formula & functional & remark & result \\
\hline
a-Hf-Sc-O (cation ratio Hf:Sc = 54:46) & r²SCAN+rVV10 & a learned potential made the glass & density ρ 7.218 g/cm³; Young modulus 160 GPa; average cation coordination number 6.27; mean bond length ⟨d⟩ 2.110 angstrom; formation energy E$_f$ -3.77 eV/atom \\
a-La$_{23}$Al$_{12.6}$Sr$_{7.8}$O$_{47.6}$N$_{9.1}$ & r²SCAN+rVV10 & a learned potential made the glass & density ρ 5.187 g/cm³; Young modulus 76.9 GPa; average cation coordination number 5.50; mean bond length ⟨d⟩ 2.352 angstrom; formation energy E$_f$ -3.09 eV/atom \\
a-Nb-W-Te-O (cation ratio Nb:W:Te = 39:5:56) & r²SCAN+rVV10 & a learned potential made the glass & density ρ 5.062 g/cm³; Young modulus 53.6 GPa; average cation coordination number 4.69; mean bond length ⟨d⟩ 1.953 angstrom; formation energy E$_f$ -1.90 eV/atom \\
a-Si$_{33.6}$Ca$_{2.5}$O$_{52.4}$N$_{11.5}$ & r²SCAN+rVV10 & a learned potential made the glass & density ρ 2.443 g/cm³; Young modulus 91.7 GPa; average cation coordination number 4.12; mean bond length ⟨d⟩ 1.733 angstrom; formation energy E$_f$ -2.59 eV/atom \\
amorphous Fe83P12Ga5 & r²SCAN & a learned potential made the glass & density ρ 7.338 g/cm³; average atomic coordination 12.4; mean bond length ⟨d⟩ 2.579 angstrom; formation energy E$_f$ -0.0362 eV/atom \\
a-Zn-Hf-In-O (cation ratio Zn:Hf:In = 65:30:5) & r²SCAN+rVV10 & a learned potential made the glass & density ρ 7.099 g/cm³; Young modulus 109 GPa; average cation coordination number 4.84; mean bond length ⟨d⟩ 2.041 angstrom; formation energy E$_f$ -2.38 eV/atom \\
amorphous silver-germanium-tellurium (5 at.% Ag, 47 at.% Ge and 48 at.% Te) & r²SCAN+rVV10 & a learned potential made the glass & density ρ 5.650 g/cm³; Young modulus 30.2 GPa; average atomic coordination 3.21; mean bond length ⟨d⟩ 2.708 angstrom; formation energy E$_f$ 0.0702 eV/atom \\
a-Zn-In-Sn-Zr-O (cation ratio Zn:In:Sn:Zr = 40:33:17:10) & r²SCAN+rVV10 & a learned potential made the glass & density ρ 6.242 g/cm³; Young modulus 110 GPa; average cation coordination number 5.21; mean bond length ⟨d⟩ 2.087 angstrom; formation energy E$_f$ -1.93 eV/atom \\
amorphous Hf46Al26La15Zr13 oxynitride with 34% N & r²SCAN+rVV10 & a learned potential made the glass & density ρ 7.171 g/cm³; Young modulus 135 GPa; average cation coordination number 5.57; mean bond length ⟨d⟩ 2.141 angstrom; formation energy E$_f$ -2.88 eV/atom \\
a-Zr$_{32.9}$Sc$_{6.3}$O$_{32.3}$N$_{28.6}$ & r²SCAN+rVV10 & a learned potential made the glass & density ρ 5.325 g/cm³; Young modulus 147 GPa; average cation coordination number 5.84; mean bond length ⟨d⟩ 2.154 angstrom; formation energy E$_f$ -2.70 eV/atom \\
molybdenum-yttrium-zirconium-aluminum metallic glass (51 at.% Mo, 20 at.% Y, 17 at.% Zr and 12 at.% Al) & r²SCAN & a learned potential made the glass & density ρ 7.041 g/cm³; average atomic coordination 12.4; mean bond length ⟨d⟩ 3.063 angstrom; formation energy E$_f$ 0.137 eV/atom \\
amorphous germanium-arsenic-tellurium (17 at.% Ge, 10 at.% As and 73 at.% Te) & r²SCAN+rVV10 & a learned potential made the glass & density ρ 5.394 g/cm³; Young modulus 18.6 GPa; average atomic coordination 2.49; mean bond length ⟨d⟩ 2.687 angstrom; formation energy E$_f$ 0.0874 eV/atom \\